DFT results

According to r2SCAN+rVV10, a C atom (in C3H7Cl2Si; bonded to 2 H, C and Si) of the adsorbed product of the step O-H* + Si(nPr)Cl3 → O-Si(nPr)Cl2* + HCl on α-cristobalite SiO₂(101) surface with 4.9 single silanol groups per nm² (surface concentration Γ = 0.61 nm⁻²) (remark: the product may have lower forms) has a bond length C-H of 1.10 Å, a bond length C-C of 1.54 Å, a bond length C-Si of 1.84 Å and a height above the adsorbate-free surface's top heavy atom of 1.9 Å.
At the r2SCAN+rVV10 level, a C atom (bonded to H, 2 C and Hf; one of 10 alike) of intact adsorbed HfCp2Me2 on half-monolayer (2×1) phase of O in triply coordinated sites on Mo(110) (surface concentration Γ = 0.89 nm⁻²) (remark: at best metastable, as a reacted form is lower) shows a bond length C-H of 1.08 Å, a shortest bond length C-C of 1.41 Å, a longest bond length C-C of 1.42 Å, a bond length C-Hf of 2.49 Å and a height above the adsorbate-free surface's top heavy atom of 4.4 Å.
At the r2SCAN+rVV10 level, a C atom (in a molecule with no bond to the surface; bonded to 3 H and C) of intact adsorbed EtOH on Si(100)-(2×1), with one OH and one H on each dimer, and every OH on the same side of the row (coverage 0.85 per nm²) shows a bond length C-H of 1.09 Å, a bond length C-C of 1.51 Å and a height above the adsorbate-free surface's top heavy atom of 2.3 Å.
According to r2SCAN+rVV10, a C atom (in C8H13Pt; bonded to 3 H and C) of the adsorbed product of the step Pt(MeCp)Me3 → Pt(MeCp)Me2* + Me* on Ru(0001)-(2×2) with 0.25 ML of O in hcp sites (surface concentration Γ = 0.99 nm⁻²) (remark: the product may have lower forms) has a bond length C-H of 1.09 Å, a bond length C-C of 1.49 Å and a height above the adsorbate-free surface's top heavy atom of 4.3 Å.